Formula  Method  Remark  Result
Pm-3m FeRh(100) on Fmmm Rb2P3(111)  r²SCAN+rVV10  this method failed a lab check: work of separation  work of separation 1.82 J/m²
film of SrF2(111) [Fm-3m] on RuGa2(001) [Fddd]  r²SCAN+rVV10  -  work of separation 0.44 J/m²; shortest distance across 2.54 Å; interface dipole -0.90 eV